Simulation summary

r²SCAN predicts that the (Sn_Si + O_i) complex in low quartz (SiO2) (charge 0, C1 symmetry, local vibrational mode: the only one, in a phonon gap) (remark: its lab check passed, but had no case like this) has a harmonic wavenumber of 925 cm-1, a harmonic wavenumber (¹⁸O in place of ¹⁶O at the defect's O) of 914 cm-1 and a harmonic wavenumber (¹⁸O in place of ¹⁶O at an O 1.51 Å from the defect's O) of 898 cm-1. r²SCAN+rVV10 gives the band of the umbrella of CH3 bonded to Si (3 modes per cell) at the reacting site after the step N-H* + SiMe3(NMe2) → N-SiMe3* + HNMe2 on (NH2 + H)/Si(100)-(2×1) with one pair on every dimer and all pairs oriented alike along the row (1.2 nm² cell) (remark: the product may have lower forms) a harmonic wavenumber (intensity-weighted mean) of 1259 cm-1 and a harmonic wavenumber with D in place of H of 1001 cm-1.